DFT results

harmonic transition-state theory on rev-vdW-DF2 run on the reaction Mo(C2H5)F3* → Mo(C2H5)F2* + F* on Mo(110) (remark: this method missed its lab check on barriers; the saddle has no imaginary mode on a rigid slab) finished: lg(k_fwd/s⁻¹) at 200 °C = 8.7, lg(k_fwd/s⁻¹) at 300 °C = 9.5, lg(k_fwd/s⁻¹) at 400 °C = 10.1, base-10 logarithm of the per-site reverse rate constant in s⁻¹ at 300 °C and unit coverages = 8.6
harmonic transition-state theory on rev-vdW-DF2 run on SiF3* → SiF2* + F* on Rh(211) (remark: this method missed its lab check on barriers) finished: lg(k_fwd/s⁻¹) at 200 °C = 4.9, lg(k_fwd/s⁻¹) at 300 °C = 6.2, lg(k_fwd/s⁻¹) at 400 °C = 7.2, base-10 logarithm of the per-site reverse rate constant in s⁻¹ at 300 °C and unit coverages = 8.7
harmonic transition-state theory on RPBE//rev-vdW-DF2 run on the reaction CH4* → CH3* + H* on Ru(0001) precovered with 13.8 CH per nm², 1.02 nm² cell finished: lg(k_fwd/s⁻¹) at 200 °C = -15.1, lg(k_fwd/s⁻¹) at 300 °C = -10.8, lg(k_fwd/s⁻¹) at 400 °C = -7.7, base-10 logarithm of the per-site reverse rate constant in s⁻¹ at 300 °C and unit coverages = 12.4, log10 of the reactive sticking coefficient at 300 °C, neglecting site blocking by the layer = -24.6
harmonic transition-state theory on rev-vdW-DF2 run on the reaction CHNH2* → NH2* + CH* on Si-terminated tetragonal MoSi2(112) (remark: this method missed its lab check on barriers; the surface itself rearranges) finished: lg(k_fwd/s⁻¹) at 200 °C = 6.0, lg(k_fwd/s⁻¹) at 300 °C = 7.2, lg(k_fwd/s⁻¹) at 400 °C = 8.0, base-10 logarithm of the per-site reverse rate constant in s⁻¹ at 300 °C and unit coverages = -6.2